Calculated properties

formula  space group  system  theory  remark  result  experiment
Ru3Co2Ga5  R-3m  +1.5% (0001) biaxial strain  r2SCAN meta-GGA  doubtful  density of states within about 0.2 eV of the Fermi level 0.527 states/eV per atom  -
InAlO3  R-3c  in the YAlO3 lattice  HSE06 hybrid DFT  -  computed smallest direct gap 3.502 eV  -
chalcopyrite BeSiAs2  I-42d  -  DFT (PBE)  -  lowest optical phonon at the zone centre (negative if imaginary) 120.2 cm⁻¹  -
MoSSe  P-6m2  +2.4% (0001) biaxial strain  PBE+D3(BJ)  doubtful: the gap is so narrow that the bands may be inverted  hole mass (harmonic mean over directions) 0.674 m_e  -
Ta3SbO10  Pmm2  -  DFT (PBEsol)  -  mean electron effective mass 0.61 electron masses  -
La2ScAlO6  P-6m2  -  r2SCAN meta-GGA  -  mean electron effective mass 1.00 electron masses  -
NiRu  P4/mmm  in the NiFe lattice  SevenNet-l3i5 (machine-learned potential)  without LO-TO splitting  highest zone-center phonon frequency 339 cm⁻¹  -
Sn5SSe2Te2  Imm2  +1% biaxial strain in the (100) plane  DFT (PBE)  -  volume 30.6 Å³ per atom  -
Lu2Zr2O7 pyrochlore  -  -  SevenNet-0 (machine-learned potential)  -  lowest optical phonon at the zone centre (negative if imaginary) -34.83 cm⁻¹  -
TiNb2CN2  P-3m1  -  revPBE  doubtful: it includes the strain energy of another functional's geometry  formation energy -1.02 eV per atom  -
ordered RbCl0.5Br0.5  P4/mmm  in the Cs2ClBr lattice  HSE06+D3(BJ)  -  computed band gap 4.84 eV  -
LiHgB2C2  P-3m1  -  r2SCAN+D3(BJ)-ATM  -  volume 10.4 Å³ per atom  -
niobium ditelluride  -  2D form  PW91  -  density of states within about 0.2 eV of the Fermi level 1.119 states/eV per atom  -
3C-gallium phosphide  -  -  RPBE+D3  -  shear modulus (Hill average) 49.17 GPa; Young's modulus (Hill average) 122.8 GPa; elastic constant C11 126.1 GPa; elastic constant C12 59.27 GPa; elastic constant C44 63.70 GPa  shear modulus = 58 GPa (zincblende, isotropic polycrystal average), Young's modulus = 140 GPa, C11 = 141 GPa, C12 = 62.5 GPa (cubic, single crystal), C44 = 70.33 GPa (single crystal, 300 K)
Cs2CdSeSO6  R3m  3 GPa  DFT-LDA  -  volume 16.4 Å³ per atom  -
MgHfO3  R3m  on the lattice of MgTiO3  DFT (PBE)  -  mean electron effective mass 0.37 electron masses  -